Calculated properties

Crystal; Space group; System; Theory; Calculated widest gap near the Fermi level [eV]; Calculated gap between filled and empty levels [eV]; measured
Y4Sc2O9; C2/m; neutral O vacancy (next to 3 Sc and 1 Y), 30-atom cell; N12; 2.377; 1.213; -
Al3InAs3Sb; P3m1; -; HSE03; 0.920; 0.920; -
Sn2PbCaO6; Amm2; -; LDA; 1.647; 1.647; -
wurtzite BP; P63mc; Si substituting for P, 1 in 18; TPSS; 0.919; 0.000; undoped BP (F-43m): band gap 2.0 eV (298 K)